- tetragonal In2GaAs3 (I-4m2, #119), neutral Ga vacancy, 30-atom supercell, elemental reference states: rev-vdW-DF2 (remark: doubtful: it includes the strain energy of another functional's geometry) energy of formation 2.58 eV
- TaMoSe3Te (P3m1), neutral Mo-on-Te antisite, 24-atom cell, from the pure elements: rev-vdW-DF2 energy of formation 2.31 eV